First-principles data

low-cristobalite SiO2(101) (single-silanol coverage: 4.9 nm⁻²), band of the Mo-O stretch of O bonded to Mo and Si (mixed with the Si-O stretch of O bonded to Mo and Si; one mode per cell) at the reacting site after the step O-MoCl4* + SiH4 → O-MoHCl3* + SiH3Cl (earlier: MoCl5 binds at O-H and loses Cl as HCl), lateral cell size 1.6 nm²; PBEsol (remark: not checked against measurements; the product may have lower forms); infrared intensity (per cell, field normal to the surface): 440 km/mol